Calculated properties

Q: What does r2SCAN+U give for tetragonal LiMg2AlV4O8 (space group I-42d)?
A: The computed band gap is 2.22 eV.